## ScInMnSe3 (No. 63), (110) face, 3.7 Å thick layer
PBEsol results
remark: not the ground state
surface energy: 0.62 J/m²

## Cs2K2CdP2 (R-3m)
HSE06 results
lattice constant a: 5.858 Å
lattice constant c: 29.29 Å
density: 2.967 g/cm³
mean distance to the nearest neighbour: 3.057 Å
shortest distance between two atoms: 2.399 Å

## Cu2CdSiSe3Te (No. 8), (010) face, 4.1 Å thick layer
HSEsol results
computed band gap: 2.28 eV

## As (P-3m1), sheet, 4 layers
PBEsol+D3(BJ) results
electron affinity: 4.24 eV